{"formula": "intermediate in the gas-phase oxidative addition of SiH4 to RhCl(PF3) to give RhH(SiH3)Cl(PF3)", "case": "triplet, with both the old and the new bonds", "xc": "ωB97X-D3(BJ)", "entropy difference ΔS vs. free reactants (298 K, 1 bar) [J/(mol K)]": -132.0, "length of the additional Rh-H bond between the two reactants [Å]": 1.90, "Rh-H Mayer bond order (extra bond between the reactants)": 0.27, "Hirshfeld charge of the first reactant fragment [e]": -0.11, "total spin population on the atoms of the first reactant": 1.77}
{"formula": "low-density amorphous InGaZnO4 (5.24 g/cm³)", "case": "O atom (bonded to 1 In and 2 Zn; 3.67 Å from the defect) at interstitial H (charge +1; as a hydroxyl; nearest metals Zn at 2.4 Å, Zn at 2.5 Å, In at 2.7 Å, Ga at 3.5 Å and In at 3.6 Å)", "xc": "HSE06 on r2SCAN geometries", "remark": "such values missed their lab check; a learned potential made the glass", "¹⁷O quadrupole coupling constant (C_Q) [MHz]": 4.62}
{"formula": "amorphous In-Ga-Zn oxide (In:Ga:Zn = 5:1:3)", "case": "O atom (neighbours Ga at 1.84 Å (which has 4 O), In at 2.18 Å (6 O), In at 2.20 Å (6 O), Zn at 2.21 Å (4 O)), defect-free, quenched sample 1, 1 eV broadening, energy scale calibrated to ZnO's measured peak", "xc": "r2SCAN with half a core hole", "remark": "not checked against measurements; a learned potential made the glass", "O K-edge XAS peak cross-section (1st of 2 peaks) [Mb]": 1.19, "O K-edge XAS intensity at the top of peak 2 of 2 (as a cross section) [Mb]": 0.93}
{"formula": "gaseous InMe(OEt)", "case": "name: ethoxo(methyl)indium", "xc": "CCSD(T)//ωB97X-D3(BJ)", "remark": "not checked against measurements", "vertical ionization energy [eV]": 7.36, "first adiabatic ionization energy [eV]": 6.42, "EA_vert [eV]": 1.41, "electron affinity E(optimized neutral) − E(optimized anion) [eV]": 1.83, "vertical photodetachment energy of the anion [eV]": 2.14}